With HSE06 on r2SCAN geometries, we obtain for an O atom (of a hydroxyl; neighbours Ga at 1.83 Å (which has 4 O), Ga at 2.03 Å (6 O); H at 0.978 Å; 0.98 Å from the defect) at interstitial H (charge -1; as a hydroxyl; nearest metals Ga at 2.3 Å, Ga at 2.5 Å, Ga at 2.7 Å, Ga at 2.8 Å and Ga at 3.0 Å) in amorphous form of Ga2O3 (remark: such values missed their lab check; a learned potential made the glass; metals trap two of the electrons; includes a lasting rearrangement of the glass) a quadrupole coupling C_Q of ¹⁷O of 7.56 MHz and a field-gradient asymmetry η of 0.58.
Calculations on an O atom (bonded to 1 Ga and 2 Zn; 2.89 Å from the defect) (the higher in coupling of 2 such) at interstitial H (charge -1; as H on metal; nearest metals Zn at 1.6 Å, Ga at 2.2 Å, Ga at 2.6 Å, Ga at 3.0 Å and Zn at 3.1 Å) in In-Ga-Zn oxide (amorphous, 1:1:4 metal atomic ratio) with DFT-r2SCAN (remark: such values missed their lab check; a learned potential made the glass; usually not the lowest form at this charge; includes a lasting rearrangement of the glass) yield a quadrupole coupling C_Q of ¹⁷O of 4.73 MHz and a field-gradient asymmetry η of 0.65.
Calculations on an O atom (bonded to 2 Ga and 1 Zn at 1.82 to 2.18 Å) in amorphous GaZnO_x (Ga/Zn = 1/1) (quenched, defect-free, sample ID 3) with r2SCAN with semicore states (remark: such values missed their lab check; a learned potential made the glass) yield a quadrupole coupling C_Q of ¹⁷O of 3.93 MHz.
Calculations on an O atom (bonded to 4 In; 2.94 Å from the defect) at an O vacancy (charge +2; the missing O was bonded to 4 In; nearest metals In at 2.5 Å, In at 2.6 Å, In at 2.7 Å, In at 2.8 Å and Ga at 2.9 Å) in amorphous InGaO_x (In/Ga = 3/1) with DFT-r2SCAN (remark: such values missed their lab check; a learned potential made the glass) yield a quadrupole coupling C_Q of ¹⁷O of 2.56 MHz and a field-gradient asymmetry η of 0.58.
With LAK on r2SCAN geometries, we obtain for an O atom (bonded to 1 In and 2 Ga; to 1 In, 2 Ga and 1 Zn without the defect; 2.66 Å from the defect) at an O vacancy holding one H (charge +1; as H on metal; the missing O was bonded to 2 In, 1 Ga and 1 Zn; nearest metals Zn at 2.0 Å, In at 2.2 Å, In at 2.3 Å, Ga at 2.5 Å and In at 3.3 Å) in In-Ga-Zn oxide (amorphous, 1:2:1 metal atomic ratio) (remark: such values missed their lab check; a learned potential made the glass) a quadrupole coupling C_Q of ¹⁷O of 3.82 MHz.
With LAK on r2SCAN geometries, we obtain for an O atom (bonded to 2 In and 1 Ga; to 3 In and 1 Ga without the defect; 1.75 Å from the defect) at an O vacancy (charge +2; the missing O was bonded to 3 In; nearest metals In at 2.1 Å, In at 2.2 Å, In at 2.4 Å, Ga at 3.2 Å and In at 3.3 Å) in amorphous form of InGaZnO4 (remark: such values missed their lab check; a learned potential made the glass; the sign means little, as η is near 1) a quadrupole coupling C_Q of ¹⁷O of -2.54 MHz.
With DFT-r2SCAN, we obtain for an O atom (bonded to 3 In; 3.72 Å from the defect) at interstitial H (charge +1; as a hydroxyl; nearest metals In at 2.8 Å, In at 2.9 Å, In at 2.9 Å, In at 3.0 Å and In at 3.0 Å) in In-Ga-Zn oxide (amorphous, 10:1:1 metal atomic ratio) (remark: such values missed their lab check; a learned potential made the glass; includes a lasting rearrangement of the glass) a quadrupole coupling C_Q of ¹⁷O of 4.81 MHz and a field-gradient asymmetry η of 0.86.
Calculations on an O atom (bonded to 3 Ga; 3.13 Å from the defect) at interstitial H (charge -1; as H on metal; nearest metals Ga at 1.6 Å, Ga at 1.9 Å, Ga at 2.6 Å, Ga at 2.9 Å and Ga at 3.0 Å) in amorphous In-Ga oxide (In:Ga = 1:5) with LAK on r2SCAN geometries (remark: such values missed their lab check; a learned potential made the glass; usually not the lowest form at this charge) yield a quadrupole coupling C_Q of ¹⁷O of 6.13 MHz.